{"compound": "YCu2Al3", "space_group": "P6/mmm", "system": "+4.5% shear strain between [0001] and [11-20]", "method": "DFT (r2SCAN)", "nearest-neighbor distance averaged over all atoms [Å]": 2.591, "smallest first-neighbour distance of copper [Å]": 2.487, "maximum distance from Cu to its first-shell neighbors [Å]": 2.582}
{"compound": "In3AlPAs3", "space_group": "R3m", "system": "+3% uniaxial strain along [1-100], other dimensions held", "method": "hybrid DFT (HSE06)", "nearest-neighbor distance averaged over all atoms [Å]": 2.558, "smallest first-neighbour distance of indium [Å]": 2.567, "maximum distance from In to its first-shell neighbors [Å]": 2.667}
{"compound": "Sr3CaO4", "space_group": "Pm-3m", "system": "+1% uniaxial strain along [001], other dimensions held", "method": "hybrid DFT (HSE06)", "nearest-neighbor distance averaged over all atoms [Å]": 2.543, "smallest first-neighbour distance of calcium [Å]": 2.543, "maximum distance from Ca to its first-shell neighbors [Å]": 2.569}
{"compound": "ordered Hf0.5Zr0.5Pd2", "space_group": "F-43m", "system": "on the lattice of HfZrNi4", "method": "DFT (r2SCAN)", "nearest-neighbor distance averaged over all atoms [Å]": 2.576, "mean distance between the palladium site and the 6 closest atoms [Å]": 2.436}
{"compound": "ordered Na0.5Li1.5Se", "space_group": "P-4m2", "system": "on the lattice of NaLi3S2", "method": "DFT (r2SCAN)", "nearest-neighbor distance averaged over all atoms [Å]": 2.547, "mean distance between the selenium site and the 8 closest atoms [Å]": 2.570}
{"compound": "ZrNb2W3", "space_group": "P4/mmm", "system": "on the lattice of MoNb2W3", "method": "DFT (r2SCAN)", "nearest-neighbor distance averaged over all atoms [Å]": 2.752, "mean distance between the zirconium site and the 8 closest atoms [Å]": 2.837}
{"compound": "GaIn4N5", "space_group": "I-4m2", "system": "on the lattice of ScIn4N5", "method": "DFT (r2SCAN)", "nearest-neighbor distance averaged over all atoms [Å]": 2.139, "mean distance between the gallium site and the 4 closest atoms [Å]": 2.033}
{"compound": "Al2PAs", "space_group": "C2/m", "system": "on the lattice of Ga2PAs", "method": "DFT (r2SCAN)", "nearest-neighbor distance averaged over all atoms [Å]": 2.345, "mean distance between the aluminum site and the 4 closest atoms [Å]": 2.444}
{"compound": "BiBr3", "space_group": "C2/m", "system": "+1% biaxial strain in the (001) plane, other dimensions held", "method": "r²SCAN+rVV10", "nearest-neighbor distance averaged over all atoms [Å]": 2.877, "smallest first-neighbour distance of bismuth [Å]": 2.876, "maximum distance from Bi to its first-shell neighbors [Å]": 2.882}
{"compound": "V4NiPd", "space_group": "Cmmm", "system": "+3% biaxial strain in the (001) plane, other dimensions held", "method": "DFT (r2SCAN)", "nearest-neighbor distance averaged over all atoms [Å]": 2.606, "smallest first-neighbour distance of vanadium [Å]": 2.606, "maximum distance from V to its first-shell neighbors [Å]": 2.935}
{"compound": "MgLuNO", "space_group": "P4/mmm", "system": "on the lattice of MgScNO", "method": "hybrid DFT (HSE06)", "nearest-neighbor distance averaged over all atoms [Å]": 2.180, "mean distance between the lutetium site and the 6 closest atoms [Å]": 2.193}
{"compound": "Mg2Sn2Se3Te", "space_group": "Cm", "system": "-3% biaxial strain in the (100) plane, other dimensions held", "method": "DFT (r2SCAN)", "nearest-neighbor distance averaged over all atoms [Å]": 2.795, "smallest first-neighbour distance of tin [Å]": 2.893, "maximum distance from Sn to its first-shell neighbors [Å]": 3.077}
{"compound": "1T-TiSe2", "system": "+2.4% uniaxial strain along [1-100], other dimensions held", "method": "r²SCAN+D3(BJ)", "nearest-neighbor distance averaged over all atoms [Å]": 2.550, "smallest first-neighbour distance of titanium [Å]": 2.550, "maximum distance from Ti to its first-shell neighbors [Å]": 2.568}
{"compound": "LaYMo2N6", "space_group": "Amm2", "system": "-2.25% biaxial strain in the (010) plane, other dimensions held", "method": "DFT (r2SCAN)", "nearest-neighbor distance averaged over all atoms [Å]": 1.948, "smallest first-neighbour distance of yttrium [Å]": 2.390, "maximum distance from Y to its first-shell neighbors [Å]": 2.450}
{"compound": "AlZn3", "space_group": "R-3m", "system": "+3% biaxial strain in the (0001) plane, other dimensions held", "method": "DFT (r2SCAN)", "nearest-neighbor distance averaged over all atoms [Å]": 2.758, "smallest first-neighbour distance of zinc [Å]": 2.758, "maximum distance from Zn to its first-shell neighbors [Å]": 2.876}
{"compound": "MgZn2S2Se", "space_group": "I-4m2", "system": "+0.75% shear strain between [110] and [001]", "method": "DFT (r2SCAN)", "nearest-neighbor distance averaged over all atoms [Å]": 2.386, "smallest first-neighbour distance of zinc [Å]": 2.361, "maximum distance from Zn to its first-shell neighbors [Å]": 2.439}